crystal; symmetry; case; theory; change of the net moment by a vacancy [μB]
delafossite LuAgO2; -; neutral O vacancy; DFT (r2SCAN); 0.00
Ca2AgZn3; Cm; neutral Zn vacancy; r2SCAN+rVV10; 0.00
LaPd2Ga2; P4/nmm; neutral Pd vacancy; DFT (r2SCAN); 0.00
cubic lanthanum aluminate; -; neutral O vacancy; hybrid DFT (HSE06); 0.00
Ba4Pt; P2/m; neutral Pt vacancy; r2SCAN+rVV10; -0.43
Al2IrO6; P4_2/mnm; neutral O vacancy; DFT (r2SCAN); 0.11
Ag2MgGeTe4; I-42m; neutral Ag vacancy; DFT (r2SCAN); 0.00
Ga2Al3O8; C2/m; neutral O vacancy; DFT (r2SCAN); -2.01
PbInTe2; R-3m; neutral In vacancy; r2SCAN+rVV10; 0.00
InTaSe2; P-6m2; neutral In vacancy; r2SCAN+rVV10; 0.00
Sr2SiS4; P2_1/m; neutral S vacancy; DFT (r2SCAN); 0.00
NiV2O6 (nickel metavanadate); C2/c; neutral O vacancy; r2SCAN+U; 0.00
Ga4SbAs3; P-43m; neutral Ga vacancy; r2SCAN+rVV10; 0.00
K2Cu2SnTe4; Fmm2; neutral Te vacancy; hybrid DFT (HSE06); 0.00
Ca3AlAs3; Pnma; neutral Al vacancy; DFT (r2SCAN); 1.68
K2GeTe5; I4/mcm; neutral Ge vacancy; r2SCAN+rVV10; 0.00